DFT results

[PET-OMAD-S (machine-learned potential)] GaAlNSb (P3m1): V/N = 17.5 A^3/atom
[vdW-DF3-opt1] Bi2SbTe3 (P-3m1), -4.5% uniaxial strain along [0001]: V/N = 32.7 A^3/atom